DFT results

## ordered Hf1.5Ti1.5Au (Pmma, No. 51), m/n superlattice, m = 2, n = 2
r2SCAN results
mean interatomic distance between titanium and its 12 nearest neighbouring atoms: 2.963 angstrom

## HfTiAg2 (P21/m), 4 + 4 superlattice
r2SCAN results
mean interatomic distance between titanium and its 12 nearest neighbouring atoms: 2.969 angstrom
mean interatomic distance between hafnium and its 12 nearest neighbouring atoms: 3.056 angstrom

## Hf2Ti2PdCu (Cmmm), 1 + 1 superlattice
r2SCAN results
mean interatomic distance between titanium and its 12 nearest neighbouring atoms: 2.934 angstrom